RPBE on rescaled rev-vdW-DF2 geometries predicts that Mo at one N site 4.8 Å deep in the N-terminated ε-TaN(10-11) slab (optimized geometry has Mo off its nominal site) (remark: the same calculation in rev-vdW-DF2 missed its lab check on pure metals; metastable, as a structure with a displaced host atom lies over 1 eV lower) has a substitution energy (Mo taken from solid Mo, N returned to gaseous NH3 minus 3/2 H2) of 8.18 eV.

r2SCAN+rVV10 on rescaled rev-vdW-DF2 geometries gives substitutional Pt at the Ti site 0.8 Å below the Si/Ti-terminated TiSi(210) surface (axes b < c < a) (remark: the same calculation in rev-vdW-DF2 missed its lab check on pure metals) a substitution energy (Pt taken from solid Pt, Ti returned to solid Ti) of 0.75 eV and a segregation energy (from the like site 5.1 Å deep, negative if this site is favored) of -1.13 eV.

rev-vdW-DF2 gives Zr in place of one Mo atom 4.6 Å below the Mo/Si-terminated tetragonal MoSi2(110) surface (remark: this method missed its lab check on pure metals) a substitution energy (Zr taken from solid Zr, Mo returned to solid Mo) of 0.90 eV.